LDA gives hcp lanthanum metal (space group P6<sub>3</sub>/mmc) (uniaxial [11-20] strain of +2.4%, laterally clamped) a near-Fermi-level density of states (DOS, window half-width ≈ 0.2 eV) of 1.725 states/eV per atom, a mean Fermi velocity ⟨v<sub>F</sub>⟩ of 3.857 10⁵ m/s, a strain energy of 3.273 meV/atom and a uniaxial normal stress (compression negative) of 1.071 GPa.

r2SCAN+rVV10 predicts that GaBAsSb (space group Pmm2) has a near-Fermi-level density of states (DOS, window half-width ≈ 0.2 eV) of 0.029 states/eV per atom.